Calculated properties

LAK on r²SCAN geometries run on amorphous Ga2O3, Ga atom (bonded to 4 O; 3.54 Å from the defect) at interstitial H (charge +1; as a hydroxyl; nearest metals Ga at 2.4 Å, Ga at 2.5 Å, Ga at 3.0 Å, Ga at 3.3 Å and Ga at 3.4 Å) (remark: such values missed their lab check; a learned potential made the glass) finished: C_Q(⁷¹Ga) = -18.4 MHz
r²SCAN+rVV10 run on antipolar orthorhombic (Pbca) HfO2 doped with 6.25 cat.% Dy, charge-compensated by oxygen vacancies on 1.56% of the O sites, zero stress, one Hf30Dy2O63 special quasirandom structure (SQS) (remark: not checked against measurements) finished: relative energy with respect to the ferroelectric Pca2_1 phase = -15.4 meV per formula unit
transition-state theory with Eckart tunneling on ωB97M-V//ωB97X-D3(BJ) run on gas-phase reaction HfCp2Cl2 + Si(O)(OSiH3)2 → Hf(OSi(OSiH3)2(cyclo[CHCHCHCHCH]))CpCl2, second reactant: a molecular model of a silanone, which is an Si=O; surface modeled: silica (remark: not checked against measurements) finished: log10(k∞/cm³ molecule⁻¹ s⁻¹) at 100 °C = -23.7, log10(k∞/cm³ molecule⁻¹ s⁻¹) at 200 °C = -22.2, log10(k∞/cm³ molecule⁻¹ s⁻¹) at 300 °C = -21.2, log10(k∞/cm³ molecule⁻¹ s⁻¹) at 400 °C = -20.4
scalar-relativistic Hartree-Fock run on an isolated pair of neutral B and Zn atoms, lowest electronic state found, classical scattering by the repulsive part of the potential, by centre-of-mass energy (remark: not checked against measurements) finished: momentum transfer cross-section σmt at a collision energy of 100 eV = 1.92 Å², momentum transfer cross-section σmt at a collision energy of 300 eV = 1.05 Å², momentum transfer cross-section σmt at a collision energy of 1000 eV = 0.472 Å², momentum transfer cross-section σmt at a collision energy of 3000 eV = 0.188 Å²
HSE06 run on B1 MgO, Mg monovacancy (V_{Mg}), global-minimum configuration found for each charge state (remark: not checked against measurements) finished: charge-state transition level (0/-) referenced to the VBM = 0.75 eV, ∂(ε(0/-1) − E_VBM)/∂P = 3 meV/GPa, pressure coefficient of EC − ε(0/-1) = 61 meV/GPa
HSE06 run on beta-N4Si3 [P63/m, #176], Se replacing N (Se_{N}), N site at Wyckoff position 2c (3-fold axis), q = +1 (remark: its small supercell probably lowers the symmetry) finished: Se–Si distance to the 3 nearest Si neighbors = 2.18 Å, harmonic selenium–silicon stretch constant for the 3 closest silicon atoms = 13.3 eV/Å²
a collision-limit estimate on r²SCAN-D4//PBE0-D3(BJ) run on gas-phase reaction SnCl2(py) → SnCl2 + pyridine, py: pyridine (remark: not checked against measurements) finished: log10(k∞,max/s⁻¹) at 200 °C = 7.2, log10(k∞,max/s⁻¹) at 300 °C = 9.1, log10(k∞,max/s⁻¹) at 400 °C = 10.5
ωB97X-D3(BJ) run on gaseous SO(OH)⁻, singlet, anion of: hydroxooxosulfur finished: harmonic vibrational wavenumber (mode 1 of 6, in increasing order) = 302 cm⁻¹, harmonic vibrational wavenumber (mode 2 of 6, in increasing order) = 427 cm⁻¹, harmonic vibrational wavenumber (mode 3 of 6, in increasing order) = 641 cm⁻¹, harmonic vibrational wavenumber (mode 4 of 6, in increasing order) = 1008 cm⁻¹, harmonic vibrational wavenumber (mode 5 of 6, in increasing order) = 1090 cm⁻¹, harmonic vibrational wavenumber (mode 6 of 6, in increasing order) = 3826 cm⁻¹
r²SCAN ΔSCF on r²SCAN+rVV10 geometries run on p(2×2)-O/Ir(111) (0.25 ML, fcc hollow), surface O atom (bonded to Ir, and to C of the adsorbate; 0.7 Å above the adsorbate-free surface's top heavy atom) beside intact adsorbed acetylacetone (enol), areal coverage of 0.98 per square nanometer (remark: its lab check passed, but had no case like this; a bond of the surface opens) finished: binding energy Eb of the oxygen 1s level with respect to the Fermi energy after calibration to one experimental line = 530.03 eV
DLPNO-CCSD(T)/CBS//B3LYP-D4 plus ωB97M-V/SMD solvation run on aqueous-phase reaction between SiHF2(GeH3) and H2O2 forming SiHF2(OGeH3) and H2O, undissociated solutes at 1 mol L⁻¹ in pure water, no explicit solvent molecules (remark: checked against only a few measurements) finished: reaction free energy at 25 °C = -488.0 kJ mol⁻¹
HSE06 on r²SCAN geometries run on a-InGaZnO (In:Ga:Zn = 1:1:4), O atom (bonded to 1 In and 3 Zn at 1.96 to 2.28 Å), melt-quench model no. 2, without defects (remark: such values missed their lab check; a learned potential made the glass) finished: C_Q(¹⁷O) = 4.27 MHz
HSE06 ΔSCF run on amorphous HfO2 on amorphous Al2O3, O atom (bonded to 1 Al at 1.74 Å and 2 Hf at 2.07 to 2.12 Å; 2.3 Å from the defect's centre; 0.5 Å into the amorphous Al2O3 from the interface) at an O vacancy (charge 0; 1.9 Å into the amorphous Al2O3 from the interface) in a stack (remark: atoms' shifts narrowly missed their lab check; one small model of the interface; the band offset between the layers probably has the wrong sign) finished: O 1s binding energy shift relative to the average inside the defect-free amorphous HfO2 = 0.64 eV
PBEsol on HSE06 geometries run on zinc blende CSi, H-vacancy pair (H_{i}–V_{C}), 3C polytype, charge 0, spin 1/2, about C2v symmetry, nucleus: Si with 4 C at 1.87 to 1.89 Å, 3.0 Å from the atom with the most spin, mean of 4 alike (remark: another electronic state than HSE06's; the isotropic part lacks core polarization) finished: ²⁹Si isotropic hyperfine coupling constant = -0.09 MHz, anisotropic ²⁹Si hyperfine constant b (A∥ = a + 2b) = 0.13 MHz
scalar-relativistic ωB97M-V run on an isolated pair of neutral I and Bi atoms, lowest electronic state found, spin-unrestricted (remark: unlike r2SCAN's) finished: net number of unpaired electrons at 0.6 Å = 2, net number of unpaired electrons at 0.7 Å = 6, net number of unpaired electrons at 0.9 Å = 0.00
transition-state theory with Eckart tunneling on CCSD(T)//ωB97X-D3(BJ) run on bimolecular gas-phase exchange SiH(CH3)3 + AlH3 → SiH2(CH3)2 + AlH2(CH3) (remark: not checked against measurements) finished: log10(k∞/cm³ molecule⁻¹ s⁻¹) at 100 °C = -25.7, log10(k∞/cm³ molecule⁻¹ s⁻¹) at 200 °C = -23.2, log10(k∞/cm³ molecule⁻¹ s⁻¹) at 300 °C = -21.5, log10(k∞/cm³ molecule⁻¹ s⁻¹) at 400 °C = -20.3
PBEsol run on Ti-doped orthorhombic Pbcn Hf0.5Zr0.5O2 with 6.25% of cation sites doped, -3% biaxial strain relative to the polar phase's (001) plane, lowest-energy orientation for this phase, one Hf15Zr15Ti2O64 SQS cell (remark: not checked against measurements) finished: shortest edge length of the pseudo-cubic unit cell = 4.864 Å, bpc (apc ≤ bpc ≤ cpc) = 5.077 Å, longest pseudocubic axis = 5.764 Å
ωB97M-V//PBE0-D3(BJ) run on gas-phase reaction In(OiPr) → In(OH) + propene (remark: not checked against measurements) finished: HTS − H_reactants at 298 K, single step = 257.2 kJ mol⁻¹, single-step Gibbs free energy barrier at 298 K and 1 bar = 257 kJ mol⁻¹, single-step Gibbs free energy barrier at 500 K and 1 bar = 257 kJ mol⁻¹, single-step Gibbs free energy barrier at 700 K and 1 bar = 256 kJ mol⁻¹
HSE06 run on C-type O3Sc2, Al replacing Sc (Al_{Sc}), global-minimum configuration found for each charge state (remark: not checked against measurements) finished: change in defect formation energy at -1.5% volumetric strain under hydrostatic deformation, charge state 0 = -145 meV, change in defect formation energy at +1.5% volumetric strain under hydrostatic deformation, charge state 0 = 138 meV, strain-induced change in formation energy of the defect in charge state 0, most favourable orientation, (001) biaxial strain of -2% = -218 meV, strain-induced change in formation energy of the defect in charge state 0, most favourable orientation, (001) biaxial strain of +2% = 204 meV, formation enthalpy change of the defect in charge state 0 with uniaxial loading along [110] to -1% strain, preferred orientation = -49 meV, formation enthalpy change of the defect in charge state 0 with uniaxial loading along [110] to +1% strain, preferred orientation = 32 meV
PBE0-D3(BJ) run on the gas-phase reaction NiCl2(SMe2) → NiCl2 + Me2S (remark: this method missed its lab check) finished: bond dissociation enthalpy (BDE) at 298 K = 111.0 kJ mol⁻¹, reaction entropy ΔSr (298 K, 1 bar) = 132 J/(mol K)
PBEsol on r²SCAN geometries run on B2Zr [P6/mmm, #191], Co diffusion by exchange with a vacancy, Zr-site species + V_Zr pair, chemical-potential range cut off by elemental precipitation or spontaneous vacancies, stability against other compounds not imposed (remark: the same calculation in r2SCAN missed its lab check; may not be converged with the cell's size; an upper bound; a lower path may be missing; diffusion in real samples may be far faster) finished: Zr-rich activation energy for diffusion via equilibrium vacancies = 10.08 eV, B-rich activation energy for diffusion via equilibrium vacancies = 6.83 eV
r²SCAN ΔSCF on r²SCAN+rVV10 geometries run on α-cristobalite SiO2(101) with 4.9 single silanols per nm², O atom (in C2H6GaO3; bonded to O and C) of the adsorbed product of the step O-GaMe2* + O3 → O-GaMe(CH2-OOOH)* (earlier: GaMe3 binds at O-H and loses Me as CH4), coverage 0.61 per nm² (remark: its lab check passed, but had no case like this; the product may have lower forms) finished: O 1s core-electron binding energy (CEBE) from the adsorbate-free substrate's vacuum level on a scale anchored to one measured line = 539.16 eV, binding energy offset of the oxygen 1s photoemission peak from the substrate's own peak = 1.19 eV, O 1s CLS in the initial-state approximation, relative to the substrate peak = 1.55 eV, final-state contribution to the O 1s core-level shift relative to the substrate peak = -0.36 eV
HSE06 on r²SCAN+rVV10 geometries run on anatase TiO2:Ga,Ta (3 Ga and 3 Ta at Ti sites, 8-formula-unit cell), one SQS supercell, lattice and ions fully relaxed (remark: the same calculation in r2SCAN+rVV10 missed its lab check; these methods wrongly put other TiO2 phases below rutile) finished: ΔE vs. rutile = -11.9 meV per formula unit
PBE0-D3(BJ)//ωB97X-D3(BJ) run on gas-phase dissociation SiMe2(OiPr) → SiMe(OiPr) + CH3 (remark: not checked against measurements) finished: D_0 = 2.32 eV
HSE06 on r²SCAN geometries run on a-InGaZnO (In:Ga:Zn = 2:1:1), O atom (of a hydroxyl; neighbours Zn at 2.05 Å (which has 4 O), In at 2.23 Å (6 O), In at 2.25 Å (6 O); H at 0.979 Å; 0.98 Å from the defect) at interstitial H (charge -1; as a hydroxyl; nearest metals In at 2.6 Å, Zn at 2.6 Å, In at 2.6 Å, In at 2.6 Å and Zn at 2.7 Å) (remark: such values missed their lab check; a learned potential made the glass; it may ionize in a larger cell; metals trap two of the electrons, and in HSE06 such forms are almost never as stable as charge +1) finished: C_Q(¹⁷O) = -5.67 MHz, asymmetry ηQ of the quadrupole coupling tensor = 0.38